Computed values

| formula | symmetry | case | method | total magnetic moment per atom [μ_B/atom] |
|---|---|---|---|---|
| TiNbO<sub>4</sub> | I-4m2, no. 119 | uniaxial strain ε = -2% along [001] | PBEsol | 0.08 |